crystal	symmetry	case	functional	remark	formation energy E_f [eV]
InGa2Al5N8	#25	neutral Al monovacancy (V_Al) (site 3 of 4), 32-atom cell, μ_i = μ_i(pure element)	DFT-LDA	doubtful: it includes the strain energy of another functional's geometry	7.0
V6RuPd	Pm-3	neutral Pd-on-Ru antisite, 32-atom cell, from the pure elements	r2SCAN+SOC	doubtful: it includes the strain energy of another functional's geometry	0.6
TiRhCoIn	I-4m2	neutral Rh-on-Ti antisite, 32-atom cell, from the pure elements	r²SCAN	-	2.0
orthorhombic La2CoO4	#64	neutral Co monovacancy (V_Co), 28-atom cell, μ_i = μ_i(pure element)	BEEF-vdW	doubtful: it includes the strain energy of another functional's geometry	-0.5